First-principles data

- the Σ41 (910)[001] symmetric tilt grain boundary in bcc Mo: r²SCAN (remark: this method missed its lab check; may depend on the cell's size) grain boundary energy 1.555 J/m², excess volume per area 0.13 Å
- (321) TB in C11b WSi2: GGA-PBEsol (remark: not checked against measurements) grain boundary energy 1.541 J/m²
- Σ7 (321)[-111] symmetric tilt grain boundary in CsCl-type NiAl: GGA-PBEsol (remark: not checked against measurements) grain boundary energy 1.028 J/m²
- the asymmetric 59° grain boundary (-9 3 4)/(7 -1 -16) in C11b MoSi2: r²SCAN (remark: not checked against measurements) grain boundary energy 2.32 J/m²
- Σ59 (553)[1-10] symmetric tilt grain boundary in diamond-cubic C: GGA-PBEsol (remark: not checked against measurements) grain boundary energy 2.180 J/m²
- the Σ59 (553)[1-10] symmetric tilt grain boundary in rock-salt TiC: r²SCAN (remark: not checked against measurements) grain boundary energy 2.516 J/m², excess volume per area 0.42 Å
- the Σ29 (520)[001] symmetric tilt grain boundary in fcc Ir: r²SCAN (remark: this method missed its lab check) grain boundary energy 1.908 J/m², excess volume per area 0.42 Å
- the Σ9 (221)[1-10] symmetric tilt grain boundary in fcc Au: GGA-PBEsol (remark: the same calculation in r2SCAN missed its lab check) grain boundary energy 0.422 J/m²
- the Σ99 (7 7 10)[1-10] symmetric tilt grain boundary in bcc W: r²SCAN (remark: this method missed its lab check) grain boundary energy 2.557 J/m², excess volume per area 0.24 Å
- the Σ9 (221) twin boundary in B20 CoSi: r²SCAN (remark: not checked against measurements; r2SCAN probably overstates its magnetism) grain boundary energy 1.235 J/m², excess volume per area 0.31 Å
- (21-33) TB in h.c.p. Ru: GGA-PBEsol (remark: the same calculation in r2SCAN missed its lab check) grain boundary energy 2.039 J/m²
- asymmetric 44.4° grain boundary (1 -11 5)/(-1 -1 1) (Σ21) in CsCl-type RuAl: r²SCAN (remark: not checked against measurements) grain boundary energy 1.81 J/m²
- asymmetric 50.1° grain boundary (2 -3 0)/(-2 8 -7) (Σ39) in fcc Al: GGA-PBEsol (remark: not checked against measurements; a lower structure may exist; sensitive to the k-points) grain boundary energy 0.57 J/m²
- the (102)[010] symmetric tilt grain boundary in θ-CuAl2: GGA-PBEsol (remark: not checked against measurements; sensitive to the k-points) grain boundary energy 0.392 J/m²
- (21-33) TB in h.c.p. Hf: GGA-PBEsol (remark: the same calculation in r2SCAN missed its lab check; may depend on the cell's size) grain boundary energy 0.822 J/m²
- Σ3 (111)[1-10] symmetric tilt grain boundary in rock-salt MgO: GGA-PBEsol (remark: not checked against measurements) grain boundary energy 0.661 J/m²